DFT results

H/Si(111) at a coverage of one H on every top-layer Si atom, etch step (*Si)3SiH + I(g) → (*Si)3Si• + HI(g) (I• taking H), A_cell = 1.15 nm² by HSE06-D3(BJ)//r2SCAN+rVV10 (remark: not checked against measurements; without the halogen atom's spin-orbit coupling) => E_ads = E(surface + reactant) − E(surface) − E(reactant) -0.54 eV, energy of reaction for infinitely separated reactants and products 0.04 eV